First-principles data

Sr5Ga4 in C2/m
functional: DFT-r2SCAN
interband ε2 at 3 eV: 7.6
interband ε2 at 5 eV: 4.7

tetragonal FeCo2Zn in P4/mmm
functional: DFT-r2SCAN
interband ε2 at 3 eV: 15
interband ε2 at 5 eV: 6.3

hexagonal BaNi5 in P6/mmm
functional: DFT-r2SCAN
interband ε2 at 0.5 eV: 51
interband ε2 at 0.75 eV: 33
interband ε2 at 1 eV: 33
interband ε2 at 1.25 eV: 35
interband ε2 at 1.5 eV: 30
interband ε2 at 2 eV: 18

trigonal BaSrAu2Ga2 in P-3m1
functional: DFT-r2SCAN
interband ε2 at 3 eV: 2.3
interband ε2 at 5 eV: 6.0

Pt7Ag in Fm-3m
functional: DFT-r2SCAN
interband ε2 at 0.5 eV: 107
interband ε2 at 0.75 eV: 68
interband ε2 at 1 eV: 44
interband ε2 at 1.25 eV: 29
interband ε2 at 1.5 eV: 25
interband ε2 at 2 eV: 18

hexagonal Ti3Cr2Si3 in P63/mcm
functional: DFT-r2SCAN
interband ε2 at 0.5 eV: 54
interband ε2 at 0.75 eV: 36
interband ε2 at 1 eV: 30
interband ε2 at 1.25 eV: 27
interband ε2 at 1.5 eV: 30
interband ε2 at 2 eV: 25

Sr3Zn2Ga4 in P-6m2
functional: DFT-r2SCAN
interband ε2 at 3 eV: 8.9
interband ε2 at 5 eV: 5.8

rhombohedral HfVMn4 in R3m
functional: DFT-r2SCAN
interband ε2 at 3 eV: 16
interband ε2 at 5 eV: 9.5

tetragonal Sc2HfGe2 in P4/mbm
functional: DFT-r2SCAN
interband ε2 at 3 eV: 12
interband ε2 at 5 eV: 11

Hf4ZnC2P in P-6m2
functional: DFT-r2SCAN
interband ε2 at 0.5 eV: 14
interband ε2 at 0.75 eV: 33
interband ε2 at 1 eV: 48
interband ε2 at 1.25 eV: 19
interband ε2 at 1.5 eV: 11
interband ε2 at 2 eV: 6.8

stibiopalladinite (Pd5Sb2)
functional: DFT-r2SCAN
interband ε2 at 0.5 eV: 140
interband ε2 at 0.75 eV: 60
interband ε2 at 1 eV: 41
interband ε2 at 1.25 eV: 32
interband ε2 at 1.5 eV: 24
interband ε2 at 2 eV: 17

rhombohedral RbTcCl6 in R-3m
functional: r2SCAN+rVV10
interband ε2 at 0.5 eV: 3.2
interband ε2 at 0.75 eV: 1.7
interband ε2 at 1 eV: 1.9
interband ε2 at 1.25 eV: 0.97
interband ε2 at 1.5 eV: 0.97
interband ε2 at 2 eV: 2.2

AgCo2Te4 in Fd-3m
functional: DFT-r2SCAN
interband ε2 at 3 eV: 9.5
interband ε2 at 5 eV: 6.7

rhombohedral Sr2LaAl9 in R-3m
functional: DFT-r2SCAN
interband ε2 at 3 eV: 17
interband ε2 at 5 eV: 4.6

tetragonal MgMnAu2 in P4/mmm
functional: DFT-r2SCAN
interband ε2 at 0.5 eV: 73
interband ε2 at 0.75 eV: 38
interband ε2 at 1 eV: 19
interband ε2 at 1.25 eV: 16
interband ε2 at 1.5 eV: 13
interband ε2 at 2 eV: 14

tetragonal V2FeCoIr2Al2 in P-4m2
functional: DFT-r2SCAN
interband ε2 at 0.5 eV: 36
interband ε2 at 0.75 eV: 36
interband ε2 at 1 eV: 34
interband ε2 at 1.25 eV: 27
interband ε2 at 1.5 eV: 25
interband ε2 at 2 eV: 20

tetragonal NiRhSi in P4/nmm
functional: DFT-r2SCAN
interband ε2 at 0.5 eV: 38
interband ε2 at 0.75 eV: 36
interband ε2 at 1 eV: 28
interband ε2 at 1.25 eV: 20
interband ε2 at 1.5 eV: 19
interband ε2 at 2 eV: 17

hexagonal Mg4NiPtIn2 in P-6m2
functional: DFT-r2SCAN
interband ε2 at 0.5 eV: 43
interband ε2 at 0.75 eV: 22
interband ε2 at 1 eV: 14
interband ε2 at 1.25 eV: 12
interband ε2 at 1.5 eV: 20
interband ε2 at 2 eV: 21

tetragonal Sc2IO6 in P42/mnm
functional: DFT-r2SCAN
interband ε2 at 3 eV: 3.3
interband ε2 at 5 eV: 1.4

rhombohedral Ca3Ag2In7 in R-3m
functional: DFT-r2SCAN
interband ε2 at 3 eV: 12
interband ε2 at 5 eV: 3.6

tetragonal UPS in P4/nmm
functional: DFT-r2SCAN
interband ε2 at 3 eV: 8.6
interband ε2 at 5 eV: 10

trigonal La2ON in P-3m1
functional: DFT-r2SCAN
interband ε2 at 3 eV: 2.6
interband ε2 at 5 eV: 6.4

Pt in I4/mmm
functional: DFT-r2SCAN
interband ε2 at 0.5 eV: 173
interband ε2 at 0.75 eV: 95
interband ε2 at 1 eV: 66
interband ε2 at 1.25 eV: 44
interband ε2 at 1.5 eV: 33
interband ε2 at 2 eV: 24

La2RuPt3Ga4 in P-4m2
functional: DFT-r2SCAN
interband ε2 at 3 eV: 9.1
interband ε2 at 5 eV: 7.0